crystal & symmetry & system & theory & remark & result \\
\hline
o-HfO$_{2}$ & Pca2$_{1}$, orthorhombic & (N$_{O}$ + Sr$_{Hf}$) complex, charge 0, at a 3-fold site of O, C1 symmetry, local vibrational mode: the only one, mainly a stretch of O-N & DFT-r2SCAN & its lab check passed, but had no case like this & harmonic wavenumber shift Δν for ¹⁵N-for-¹⁴N substitution at the defect's nitrogen atom -17.9 cm^-1; harmonic isotopic shift on replacing ¹⁶O with ¹⁸O at a site 1.40 Å from the defect's N -25.5 cm^-1 \\
aqueous cleavage of the Sb-O bond of Sb(OH)2-OSb(OH)2 (a cluster model of the native oxide of a III-V compound of Sb) by HF & - & 3 further explicit waters, etchant at 1 mol/L, associative path & PBE0-D3(BJ)/SMD//B3LYP-D4 & this method missed its lab check; in ωB97M-V/SMD it lies below a neighboring minimum, so is no barrier from that side & relative Gibbs free energy of TS1 (Sb-F bond forming and 2 H transfers, 25 °C, separated reactants set to zero) 22.5 kJ/mol \\
amorphous In-Ga oxide (In:Ga = 1:1) & - & O atom (bonded to 1 In and 2 Ga at 1.84 to 2.10 Å), defect-free, quenched sample 4 & LAK on r2SCAN geometries & such values missed their lab check; a learned potential made the glass & C_Q(¹⁷O) 5.02 MHz \\
polar orthorhombic ZrO$_{2}$ (space group Pca2_1) with 12.5% of the cations replaced by Ga and 12.5% by Ta & - & stress-free, one quasi-random Zr24Ga4Ta4O64 cell, single domain, axis 1 the long one and 3 along the polarization as counted from fluorite & DFT (LDA) & not checked against measurements; linear only in small strains; functionals disagree widely & e33 piezoelectric coefficient -2.13 C/m2 \\
reaction Mo(CH2CHCH2)Cp(CO)2(g) + 16/3 O3(g) → Mo(s) + 8 CO2(g) + 2 CO(g) + 5 H2(g) & - & - & rev-vdW-DF2 & this method missed its lab check, putting depositions too far uphill & ΔE$_{el}$ for the reaction -36.93 eV; Gibbs reaction energy at 200 °C, all gases at 1 bar each -42.99 eV; Gibbs reaction energy at 300 °C, all gases at 1 bar each -44.10 eV; Gibbs reaction energy at 400 °C, all gases at 1 bar each -45.21 eV \\
amorphous WO$_{3}$ slab with a surface OH density of 4.1 per nm², modeling the native oxide on tungsten & - & reaction Hacac → acac* + H* (by O-H scission; Hacac = acetylacetone (enol)), 1.46 nm² cell & r2SCAN+rVV10 & not checked against measurements; one patch of a glass that a learned potential made & adsorbed-product state energy with respect to the isolated reactants -1.33 eV \\
Al3Nb & I4/mmm & randomly placed Nb vacancies, D022 structure, 12.0 per 100 lattice sites, or 48% of the Nb sites & DFT-PBEsol & a cell changed shape, which a film might not allow & RMS atomic displacement from lattice sites 0.16 angstrom; largest principal strain against the perfect crystal at equal volume (in any cell, uncertain by up to 2 points) 6.9 % \\
gaseous TiCl(OH)2 & - & name: chlorodihydroxotitanium & CCSD(T)//ωB97X-D3(BJ) & not checked against measurements; a large triples correction & vertical ionisation energy (VIE) 8.20 eV \\
RP-structured Ca$_{3}$Hf$_{2}$O$_{7}$ & - & (001) film at +2% biaxial strain, space group Cmc21, the ideal Ruddlesden-Popper cell's axes a ≤ b, single domain at 0 K and fixed strain & r2SCAN+rVV10 with PBEsol's Born charges and ε∞ & not checked against measurements & average static dielectric constant 23.2; out-of-plane static κ 17.1; static dielectric constant along a 26.3; b-axis static k value 26.3; static permittivity parallel to the c axis 17.1 \\
α-Al2O3 & R-3c & Na on Al's site, charge -2, no free-carrier scattering, averaged over directions & PBEsol (partly with r2SCAN force constants) + T-matrix and Boltzmann transport & the same calculation in r2SCAN missed its lab check on dopants that give free carriers; the defect's scattering is probably a little low & phonon thermal conductivity at room temperature and a defect density of 1 × 10¹⁷ cm⁻³ 36.5 W/mK; κ$_{L}$ at room temperature with 1 × 10¹⁸ defects/cm³ 36.4 W/mK; k$_{L}$ (300 K, defect conc. 1e19 cm⁻³) 35.8 W/mK; lattice thermal conductivity (LTC) with 1 × 10^20 defects/cm^3 at room temperature 31.4 W/mK; phononic thermal conductivity at room temperature with 1 × 10²¹ defects per cubic centimetre 19.5 W/mK \\
dissociation of adsorbed CH$_{3}$CCHC(CH$_{2}$)O to adsorbed CH$_{3}$CCHCCH$_{2}$ and O on Sc/Si-terminated ScSi(010) (unit cell with c < a < b) & - & - & r2SCAN+rVV10//rev-vdW-DF2 & the same calculation in rev-vdW-DF2 missed its lab check & energy barrier for the surface reaction from the adsorbed initial state 0.93 eV \\
WAl$_{5}$ & P6$_{3}$22, hexagonal & off-center Cl on the W site & RPBE + defect scattering theory & not checked against measurements; only the initial slope, as a whole at.% may add far less & direction-averaged residual resistivity per atomic percent in the dilute limit 100 μΩ cm per at.% \\